Simulation summary

At the r2SCAN meta-GGA level, a Ga atom (bonded to 5 O; 3.52 Å from the defect) at an O vacancy with one H 3.6 Å away (charge -1; as H on metal; the missing O was bonded to 4 Zn; the metals nearest to the vacant site are Zn at 1.6 Å, In at 1.6 Å, Zn at 1.9 Å, Zn at 3.3 Å and Zn at 3.5 Å) in amorphous In-Ga-Zn-O (In:Ga:Zn = 1:3:6) (remark: not checked against measurements; a learned potential made the glass; metals trap two of the electrons, and in HSE06 such forms are almost never as stable as charge +1; without the cell's charged background, about 0.2 eV higher per unit of positive charge; with the core hole its sign may differ) shows an initial-state Ga 1s binding-energy shift (relative to its element's mean in the defect-free film) of -0.15 eV and an initial-state Ga 1s binding-energy shift (relative to the same atom without the defect) of 0.05 eV.
At the r2SCAN meta-GGA level, a Ga atom (bonded to 5 O; 3.87 Å from the defect) at an O vacancy (charge 0; the missing O was bonded to 3 Ga; nearest metals Ga at 1.7 Å, Ga at 2.2 Å, Ga at 2.2 Å, Ga at 3.4 Å and Ga at 3.5 Å) in amorphous indium-gallium oxide (1:5 In:Ga) (remark: not checked against measurements; a learned potential made the glass; includes a lasting rearrangement of the glass; with the core hole its sign may differ) shows an initial-state Ga 1s binding-energy shift (relative to its element's mean in the defect-free film) of -0.13 eV and an initial-state Ga 1s binding-energy shift (relative to the same atom without the defect) of 0.15 eV.
According to r2SCAN meta-GGA, a Ga atom (bonded to 5 O; 3.43 Å from the defect) at interstitial H (charge +1; as a hydroxyl; nearest metals Zn at 2.5 Å, Zn at 2.5 Å, Zn at 2.5 Å, Zn at 2.8 Å and Zn at 2.8 Å) in amorphous gallium-zinc oxide (1:2 Ga:Zn) (remark: not checked against measurements; a learned potential made the glass; without the cell's charged background, about 0.2 eV higher per unit of positive charge; with the core hole its sign may differ) has an initial-state Ga 1s binding-energy shift (relative to its element's mean in the defect-free film) of 0.38 eV and an initial-state Ga 1s binding-energy shift (relative to the same atom without the defect) of -0.05 eV.
At the r2SCAN meta-GGA level, a Ga atom (with a share of the trapped electrons; neighbours O at 1.84, 1.94 and 1.95 Å; nearest metal Ga at 2.56 Å; 1.67 Å from the defect) at an O vacancy (charge 0; the missing O was bonded to 2 In and 2 Ga; nearest metals Ga at 1.5 Å, Ga at 1.7 Å, In at 2.5 Å, In at 2.7 Å and In at 3.6 Å) in amorphous In-Ga oxide (In:Ga = 3:1) (remark: not checked against measurements; a learned potential made the glass; with the core hole its sign may differ) shows an initial-state Ga 1s binding-energy shift (relative to its element's mean in the defect-free film) of -0.04 eV and an initial-state Ga 1s binding-energy shift (relative to the same atom without the defect) of 0.00 eV.
According to r2SCAN meta-GGA, a Ga atom (bonded to 4 O; 3.75 Å from the defect) at an O vacancy (charge +2; the missing O was bonded to 2 Ga and 1 Zn; nearest metals Ga at 2.2 Å, Zn at 2.5 Å, Ga at 2.9 Å, Ga at 3.0 Å and Ga at 3.2 Å) in amorphous In-Ga-Zn-O (In:Ga:Zn = 1:4:1) (remark: not checked against measurements; a learned potential made the glass; includes a lasting rearrangement of the glass; without the cell's charged background, about 0.2 eV higher per unit of positive charge; with the core hole its sign may differ) has an initial-state Ga 1s binding-energy shift (relative to its element's mean in the defect-free film) of 0.27 eV and an initial-state Ga 1s binding-energy shift (relative to the same atom without the defect) of -0.19 eV.
According to r2SCAN meta-GGA, a Ga atom (bonded to 4 O; 3.70 Å from the defect) at interstitial H (charge -1; as H on metal; nearest metals Zn at 1.6 Å, Zn at 1.7 Å, Ga at 3.2 Å, Ga at 3.2 Å and Ga at 3.5 Å) in amorphous gallium-zinc oxide (1:1 Ga:Zn) (remark: not checked against measurements; a learned potential made the glass; usually not the lowest form at this charge; includes a lasting rearrangement of the glass; without the cell's charged background, about 0.2 eV higher per unit of positive charge; with the core hole its sign may differ) has an initial-state Ga 1s binding-energy shift (relative to its element's mean in the defect-free film) of 0.00 eV and an initial-state Ga 1s binding-energy shift (relative to the same atom without the defect) of -0.07 eV.
According to r2SCAN meta-GGA, a Ga atom (bonded to 4 O; 3.11 Å from the defect) at an O vacancy (charge +2; the missing O was bonded to 4 Ga; nearest metals Ga at 2.1 Å, Ga at 2.1 Å, Ga at 2.3 Å, Ga at 2.4 Å and Ga at 3.1 Å) in Ga₂O₃ with an amorphous structure (remark: not checked against measurements; a learned potential made the glass; without the cell's charged background, about 0.2 eV higher per unit of positive charge; with the core hole its sign may differ) has an initial-state Ga 1s binding-energy shift (relative to its element's mean in the defect-free film) of 0.73 eV and an initial-state Ga 1s binding-energy shift (relative to the same atom without the defect) of 0.59 eV.
According to r2SCAN meta-GGA, a Ga atom (bonded to 4 O; to 5 O without the defect; 2.12 Å from the defect) at an O vacancy with one H 3.9 Å away (charge +1; as H on metal; the missing O was bonded to 3 Ga; the metals nearest to the vacant site are Ga at 1.8 Å, Ga at 2.1 Å, Ga at 2.4 Å, Ga at 2.9 Å and Ga at 3.2 Å) in amorphous gallium-zinc oxide (5:1 Ga:Zn) (remark: not checked against measurements; a learned potential made the glass; without the cell's charged background, about 0.2 eV higher per unit of positive charge; with the core hole its sign may differ) has an initial-state Ga 1s binding-energy shift (relative to its element's mean in the defect-free film) of 0.72 eV and an initial-state Ga 1s binding-energy shift (relative to the same atom without the defect) of 0.33 eV.
At the r2SCAN meta-GGA level, a Ga atom (bonded to 4 O; 3.93 Å from the defect) at an O vacancy holding two H (charge +2; as one H on metal and a hydroxyl; the missing O was bonded to 2 Ga and 2 Zn; nearest metals Ga at 1.9 Å, Zn at 1.9 Å, Ga at 2.4 Å, Zn at 2.5 Å and Zn at 3.3 Å) in amorphous gallium-zinc oxide (2:1 Ga:Zn) (remark: not checked against measurements; a learned potential made the glass; without the cell's charged background, about 0.2 eV higher per unit of positive charge; with the core hole its sign may differ) shows an initial-state Ga 1s binding-energy shift (relative to its element's mean in the defect-free film) of 0.44 eV and an initial-state Ga 1s binding-energy shift (relative to the same atom without the defect) of 0.16 eV.
According to r2SCAN meta-GGA, a Ga atom (bonded to 5 O; 3.84 Å from the defect) at interstitial H (charge +1; as a hydroxyl; nearest metals Ga at 2.4 Å, Ga at 2.7 Å, Ga at 2.7 Å, Ga at 3.4 Å and In at 3.5 Å) in amorphous In-Ga-Zn-O (In:Ga:Zn = 2:3:1) (remark: not checked against measurements; a learned potential made the glass; without the cell's charged background, about 0.2 eV higher per unit of positive charge; with the core hole its sign may differ) has an initial-state Ga 1s binding-energy shift (relative to its element's mean in the defect-free film) of -0.39 eV and an initial-state Ga 1s binding-energy shift (relative to the same atom without the defect) of 0.01 eV.
At the r2SCAN meta-GGA level, a Ga atom (with a share of the trapped electrons; neighbours O at 1.88, 1.91 and 1.92 Å; nearest metal Zn at 2.58 Å; 1.63 Å from the defect) at an O vacancy with one H 2.2 Å away (charge -1; as H on metal; the missing O was bonded to 2 Ga and 1 Zn; the metals nearest to the vacant site are Ga at 1.6 Å, Zn at 1.7 Å, Ga at 2.7 Å, Zn at 3.1 Å and Zn at 3.2 Å) in amorphous In-Ga-Zn-O (In:Ga:Zn = 1:1:2) (remark: not checked against measurements; a learned potential made the glass; metals trap two of the electrons, and in HSE06 such forms are almost never as stable as charge +1; includes a lasting rearrangement of the glass; without the cell's charged background, about 0.2 eV higher per unit of positive charge; with the core hole its sign may differ) shows an initial-state Ga 1s binding-energy shift (relative to its element's mean in the defect-free film) of -0.14 eV and an initial-state Ga 1s binding-energy shift (relative to the same atom without the defect) of -0.16 eV.
According to r2SCAN meta-GGA, a Ga atom (bonded to 4 O; 2.82 Å from the defect) at interstitial H (charge +1; as a hydroxyl; nearest metals In at 2.5 Å, In at 2.6 Å, In at 2.7 Å, Ga at 2.8 Å and Ga at 2.8 Å) in amorphous indium-gallium oxide (1:1 In:Ga) (remark: not checked against measurements; a learned potential made the glass; includes a lasting rearrangement of the glass; without the cell's charged background, about 0.2 eV higher per unit of positive charge; with the core hole its sign may differ) has an initial-state Ga 1s binding-energy shift (relative to its element's mean in the defect-free film) of -0.03 eV and an initial-state Ga 1s binding-energy shift (relative to the same atom without the defect) of 0.05 eV.